Q: What does PET-OMAD-S+D3(BJ) (machine-learned potential) give for ordered GaP0.8Sb0.2 [I-4] (remark: without LO-TO splitting)?
A: The ω_max(Γ) is 386 cm-1.

Q: What does PBEsol give for a neutral Ag vacancy in Ag4SnBi [F-43m] (24-atom cell)?
A: The electronic DOS in a window of about ±0.4 eV centered on the Fermi energy is 0.347 states/eV per atom.